| Compound | Space group | Case | Functional | Result |
|---|---|---|---|---|
| hexagonal Ti₂SiN | P6₃/mmc | - | isotropic Eliashberg theory in r2SCAN | superconducting temperature by isotropic Eliashberg theory 0.0 K |
| rhombohedral Ca₄TeSe₃ | R3m | temperature: 300 | Boltzmann equation in PET-MAD, on a structure that the potential relaxed and DFT didn't | share of the lattice thermal conductivity that is tunnelling between modes at 300 K by the Boltzmann equation in a learned potential 2.12 %; share of the heat-carrying phonons' scattering that is by four-phonon collisions at 300 K by the Boltzmann equation in a learned potential 13.5 %; free path beyond which half of the heat is carried at 300 K by the Boltzmann equation in a learned potential 21.0 nm; lattice thermal conductivity along a at 300 K by the Boltzmann equation in a learned potential 4.28 W/(m K); lattice thermal conductivity along b at 300 K by the Boltzmann equation in a learned potential 4.28 W/(m K); lattice thermal conductivity along c at 300 K by the Boltzmann equation in a learned potential 1.77 W/(m K) |